{"formula": "germanium disulfide", "sg": "P-3c1, No. 165", "xc": "r²SCAN+D4", "interlayer slip barrier per unit area [meV Å⁻²]": 0.22, "interlayer slip barrier (harder-to-shear interface if there are two) [meV Å⁻²]": 0.22}
{"formula": "lithium cadmium gallium oxide LiCdGaO3", "sg": "R-3m, No. 166", "xc": "HSE06", "theoretical energy gap [eV]": 3.0}
{"formula": "lead yttrium bismuth oxide Pb2Y2Bi4O11", "sg": "P1, No. 1", "xc": "r²SCAN+U", "bulk modulus K [GPa]": 49}
{"formula": "Nb-Os-Be compound NbOsBe2", "sg": "Fm-3m, No. 225", "xc": "r2SCAN", "mean atomic volume [Å3/atom]": 12}
{"formula": "Ta2FeOsAl2", "sg": "C2/m", "xc": "r2SCAN", "square root of the Fermi-surface average of v_F² [10⁵ m/s]": 3.65, "Drude plasma frequency for E ∥ a [eV]": 4.35, "b-axis plasma energy ħω_p [eV]": 3.50, "plasma energy along the c direction [eV]": 3.72}
{"formula": "strontium gallate", "sg": "Fd-3m, No. 227", "xc": "r2SCAN", "net magnetic moment μ [Bohr magnetons per atom]": 0.0}
{"formula": "Ba3Ti2O6Br", "sg": "P4/nmm", "xc": "r²SCAN+rVV10", "mean atomic volume [Å3/atom]": 16}
{"formula": "(0001) Zr3Ge2C2 surface", "sg": "R-3m, No. 166", "xc": "PBEsol", "specific surface energy [J/m²]": 1.0}